Simulation summary

[r²SCAN] AlN (P6₃mc), ordered alloy with Ca on 1 of 8 Al sites, wurtzite structure, neutral Al7CaN8 cell of symmetry Cm, in tension along [0001], other stresses relaxed (remark: the cell distorts with no load, and only one orientation of that was followed): σ_true (tension, ε = 12.2%) = 30.1 GPa, σ_true (tension, ε = 12.5%) = 30.3 GPa, σ_true (tension, ε = 12.8%) = 29.5 GPa
[r²SCAN] Si (Fd-3m), ordered alloy with C on 1 of 8 Si sites, neutral Si7C cell of symmetry P-43m, in tension along [111], other stresses relaxed: σ_true (tension, ε = 1%) = 2.29 GPa, σ_true (tension, ε = 2.5%) = 5.58 GPa, σ_true (tension, ε = 5%) = 10.6 GPa, σ_true (tension, ε = 7.5%) = 14.8 GPa, σ_true (tension, ε = 10%) = 18.1 GPa, σ_true (tension, ε = 11.8%) = 18.9 GPa